DFT (r2SCAN) gives AuP2 (space group C2/c) an imaginary part of the interband dielectric function at 0.5 eV of 35, an imaginary part of the interband dielectric function at 0.75 eV of 21, an imaginary part of the interband dielectric function at 1 eV of 15, an imaginary part of the interband dielectric function at 1.25 eV of 8.7, an imaginary part of the interband dielectric function at 1.5 eV of 6.2 and an imaginary part of the interband dielectric function at 2 eV of 7.5.